First-principles data

Formula	Symmetry	Theory	Remark	Formation energy [eV per atom]
BaMg3 intermetallic	Fm-3m	HSE06	doubtful: it includes the strain energy of another functional's geometry	-0.03
ordered AgAl0.75Ga0.25Te2	Cm	HSE06	doubtful: it includes the strain energy of another functional's geometry	-0.39
Al3Co3Li3Nb2Ta	Imm2	HSE06	-	-0.23
ordered Rb1.5K0.5ZnSn	Pm	r²SCAN	-	-0.24
nickel hafnium arsenide NiHfAs2	P4/nmm	r2SCAN+rVV10	-	-0.72
Ti2IrSi2	C2/m	r²SCAN	-	-0.88
Br2Cl4Cs2Ge	I4/mmm	SCAN	-	-1.57
Ag2CdGeSTe3	Ama2	vdW-DF-cx	doubtful: it includes the strain energy of another functional's geometry	-0.09
MgSnSi2O6	R3	SevenNet-l3i5+D3(BJ) (machine-learned potential)	-	-2.36
6H-Ba4O9Ta2	P63/m	r2SCAN+D3(BJ)	doubtful: it includes the strain energy of another functional's geometry	-3.27
Zr2In intermetallic	P63/mmc	r2SCAN+rVV10+SOC	-	-0.37
vanadium indium oxide VInO3	R3c	TM	doubtful: it includes the strain energy of another functional's geometry	-2.02
NaCl-type CeO	-	HSE06	doubtful: it includes the strain energy of another functional's geometry	-2.92
Ti4VAl intermetallic	Amm2	PET-MAD-S 1.6 (machine-learned potential)	-	-0.11
Ba3Bi2 intermetallic	P-3m1	LDA	-	-0.96
SrMgSn intermetallic	Pnma	HSE06	doubtful: it includes the strain energy of another functional's geometry	-0.63
SrHN	I4mm	HSE06	-	-0.67
ordered Cd0.2Zn0.8Te	Cm	HSE06	-	-0.61
La2Pd2Pt2AgGa3	I212121	PET-OMat-S (machine-learned potential)	-	-0.81
GePtTe	Pca21	PET-MAD-S 1.6 (machine-learned potential)	-	-0.50
AgCuAu2Sn2	Immm	r²SCAN	-	-0.04
Cl4OOsTl	C2/m	SevenNet-0 (machine-learned potential)	doubtful: it includes the strain energy of another functional's geometry	-0.88
Fe2Al3Si	Fd-3m	MACE-MPA-0 (machine-learned potential)	-	-0.42
ordered MgSc2Sn0.5Si1.5	Amm2	SCAN+rVV10	doubtful: it includes the strain energy of another functional's geometry	-0.67